Formula & Space group & System & Method & Remark & Formation energy with the Fermi level at midgap [eV] \\
\hline
titanite-type CaAlSiO4F & - & missing F atom (v_F), in the growth environment that most promotes this defect & r2SCAN with HSE06 band edges & - & 1.29 \\
GaAl2As3 & No. 9 & Al-site Mg (Mg_Al), at (0.5, 0.08, 0.5) on Wyckoff site 4a, growth optimized to form this defect & r2SCAN with HSE06 band edges & - & 0.32 \\
ordered Hg0.5Zn0.5Se & No. 122 & Se-site F (F_Se), in the growth environment that most promotes this defect & r2SCAN+rVV10 with HSE06 band edges & further charges may be stable & 0.77 \\
γ-TCP & - & missing Ca atom (v_Ca), 6c site at fractional coordinates (0, 0, 0.2), growth optimized for forming this defect & r2SCAN with HSE06 band edges & further charges may be stable & -2.17 \\
CaIr2P2 & No. 154 & P-site C (C_P), in the growth environment that most promotes this defect & r2SCAN with HSE06 band edges & - & 1.41 \\
Cd2ZnSe3 & No. 44 & missing Se atom (v_Se), 2b site (0, 0.5, 0.72), under growth conditions most favorable to the defect & r2SCAN+rVV10 with HSE06 band edges & - & 1.50 \\
Na2BeSiO4 & No. 14 & O-site F (F_O), site 4e, (x, y, z) = (0.06, 0.24, 0.38), μ limit with the lowest defect E_form & r2SCAN with HSE06 band edges & - & 0.24 \\
SrLu2O4 (strontium lutetium oxide) & No. 62 & Sr-site La (La_Sr), in the growth environment that most promotes this defect & r2SCAN with HSE06 band edges & further charges may be stable & -1.38 \\
BeCdSi2P4 & I-4 & P vacancy, in the growth that favours it most & r2SCAN with HSE06 band edges & - & 1.92 \\
Sc2Te3 (scandium(III) telluride) & No. 70 & Te-site Sb (Sb_Te), Wyckoff position 32h (0.12, 0.37, 0.54), at the chemical potential limit most favourable to the defect & r2SCAN+rVV10 with HSE06 band edges & - & 0.73 \\
NASICON-type BaZr4(PO4)6 & - & Zr-site Al (Al_Zr), 6c site at fractional coordinates (0, 0, 0.15), growth optimized for forming this defect & r2SCAN with HSE06 band edges & further charges may be stable & 0.26 \\
2H-molybdenum diselenide & - & Mo-site W (W_Mo), in the growth environment that most promotes this defect & r2SCAN+rVV10 with HSE06 band edges & further charges may be stable & 0.01 \\